First-principles data

According to HSE06, the (010) surface plane of SnPb$_2$S$_3$ (No. 59) (18.6 Å film) has an E$_{surf}$ of 0.24 J m-2.
According to PBEsol, Al$_8$Co$_2$Fe (No. 71) (remark: not the ground state) has a magnetic moment per atom of 0.08 μB per atom.
At the LDA level, a neutral Hf$_{\mathrm{Cu}}$ center in CuRh$_2$Hf (No. 123) (32-atom cell, from the pure elements) (remark: doubtful: it includes the strain energy of another functional's geometry) shows an E$_{form}$ of -1.75 eV.
According to r2SCAN, the (101) surface of NiAlNO (P4/nmm) (6.3 Å film) has an electron work function of 4.16 eV.
According to PET-MAD-S 1.6 (machine-learned potential), a Cd$_{\mathrm{Al}}$ center (next to 6 Al and 6 V) in Al$_3$V$_2$ (No. 83) (1 in 18) has an energy of substitution of 1.31 eV.
At the PBEsol level, Ga$_2$Ni$_3$Mn (No. 164) shows a lattice constant a of 4.037 Å, a cell parameter along the c axis of 4.989 Å, a ρ$_{calc}$ of 8.738 g/cm3, a mean NN distance of 2.444 Å and a shortest nearest-neighbor distance of 2.419 Å.
At the PBEsol level, PtNiRuTi (No. 47) shows an electronic DOS in a window of about ±0.4 eV centered on the Fermi energy of 0.903 states/eV per atom.
At the MS1 level, the (010) surface plane of ordered CdS$_{0.5}$Te$_{0.5}$ (No. 26) (15.0 Å film) shows an electron affinity χ of 4.25 eV.
According to r2SCAN, a neutral v$_{\mathrm{Hf}}$ center (site 6 of 6) in Ta$_2$Hf$_6$C$_5$N$_3$ (No. 6) (32-atom cell) has an electronic DOS in a window of about ±0.4 eV centered on the Fermi energy of 0.226 states/eV per atom.
According to WC, Sn$_2$Co$_2$Ca (No. 139) has an electronic DOS in a window of about ±0.2 eV centered on the Fermi energy of 0.668 states/eV per atom.
According to rVV10, an ultrathin sheet of AgBrCl (No. 8) (2 layers) has an electronic DOS in a window of about ±0.2 eV centered on the Fermi energy of 0.703 states/eV per atom.
At the TPSS level, a neutral Al$_{\mathrm{Ti}}$ center in Al$_2$Ti (No. 59) (24-atom cell, Al-rich) (remark: doubtful: it includes the strain energy of another functional's geometry) shows an E$_{form}$ of -0.47 eV.
According to MACE-MPA-0 (machine-learned potential), a neutral Si$_{\mathrm{Mg}}$ center (8-fold site) in Mg$_5$Sr$_2$Si$_3$ (No. 99) (30-atom cell, from the pure elements) has an E$_{form}$ of 0.34 eV.
At the PBEsol level, the (110) surface plane of CdBa$_2$ (No. 139) (11.9 Å film) shows an electron work function of 2.53 eV.
At the PBEsol level, the (001) surface of Rh8Co (I4/mmm) (3.7 Å film) (remark: not the ground state) shows a mean NN distance of 2.506 Å, a slab thickness between the outermost nuclei of 1.742 Å and a shortest nearest-neighbor distance of 2.468 Å.
According to HSE06, the (010) surface of Hf2CoSi2 (C2/m) (7.7 Å film) (remark: doubtful: it includes the strain energy of another functional's geometry) has an E$_{surf}$ of 2.68 J m-2.
At the SG4 level, a Sb$_{\mathrm{Bi}}$ center (3-fold site) in BiLuO$_3$ (No. 9) (1 in 8) shows a calculated max. energy gap near E$_F$ of 2.718 eV and a calculated energy of the lowest unoccupied state relative to the highest occupied state of 2.718 eV.
According to r2SCAN+D3(BJ), CuAsO2 (P-1) has a mean atomic volume of 13.7 Å3/atom.
At the r2SCAN level, the (001) surface of RaAg2SiSe4 (I222) (4.2 Å film) shows an electron affinity χ of 3.04 eV.
At the HSE06 level, the (001) surface of CoGaGe (P4/nmm) (10.9 Å film) (remark: doubtful: it includes the strain energy of another functional's geometry) shows an E$_{surf}$ of 1.27 J m-2.
At the HSE06 level, the (11$\bar{2}$0) surface plane of YSeF (No. 194) (7.9 Å film) shows a mean NN distance of 2.434 Å, a slab thickness between the outermost nuclei of 6.568 Å and a shortest nearest-neighbor distance of 2.124 Å.
According to rVV10, an ultrathin sheet of ZrHfS$_2$Se$_2$ (No. 11) (4 layers) has a cleavage energy E$_{cl}$ of 0.39 J m-2.
According to PET-OMAD-S (machine-learned potential), an I$_{\mathrm{Se}}$ center in BiLa$_3$Se$_2$ (No. 164) (1 in 8) has an energy of substitution of 1.53 eV.
At the r2SCAN level, Rh$_5$FeTi$_2$B$_2$ (No. 127) shows an electronic DOS in a window of about ±0.4 eV centered on the Fermi energy of 0.648 states/eV per atom, a spin polarization ratio near the Fermi energy of -5.65 % and a highest spin moment of any atom of 3.388 μ_B.